single Cr adatom at an A step (with a square microfacet) of Pt(111)
functional: RPBE
remark: the same calculation in r2SCAN+rVV10 missed its lab check on metal adatoms
adsorption energy at the step foot, relative to the free atom (negative = bound): -3.899 eV

a single Fe adatom at a close-packed step of Ag(100)
functional: PBEsol
remark: the same calculation in r2SCAN+rVV10 missed its lab check on metal adatoms; the adatom is metastable, as it's lower once it enters or rearranges the surface
adsorption energy at the step foot, relative to the free atom (negative = bound): -3.389 eV

a single Ir adatom at an A step (with a square microfacet) of Au(111)
functional: PBEsol
remark: the same calculation in r2SCAN+rVV10 missed its lab check on metal adatoms; the adatom is metastable, as it's lower once it enters or rearranges the surface
adsorption energy at the step foot, relative to the free atom (negative = bound): -5.646 eV

a single Au adatom at a B step (with a triangular microfacet) of Ti(0001)
functional: r²SCAN+rVV10
remark: this method missed its lab check on metal adatoms
adsorption energy at the step foot, relative to the free atom (negative = bound): -4.905 eV